First-principles data

| crystal | method | remark | Φ_Bn [eV] | Φ_Bp [eV] |
|---|---|---|---|---|
| fcc Cu(100)/bixbyite Ho2O3(110) stack | r²SCAN+rVV10 with HSE06 band edges | this method failed a lab check: a barrier's change between two metals on one substrate; 4f levels left out | 2.08 | 3.46 |
| cubic NiAl(110)/tetragonal BaMoO4(001) stack | r²SCAN+rVV10 with HSE06 band edges | this method failed a lab check: a barrier's change between two metals on one substrate | 0.898 | 4.63 |